First-principles data

DFT-r2SCAN run on Th3Al2 (P4/mbm), +3% biaxial strain in the (001) plane (remark: doubtful) finished: first-shell Th bond distance (max.) = 3.713 Å
DFT-r2SCAN run on ThGa (Pnma) finished: first-shell Th bond distance (max.) = 3.294 Å
DFT-r2SCAN run on Th3B2C3 (P2/m), +2% uniaxial strain along [001] finished: first-shell Th bond distance (max.) = 3.093 Å, average transverse strain = -0.371 %
DFT-r2SCAN run on ThPd (Pnma) finished: first-shell Th bond distance (max.) = 3.161 Å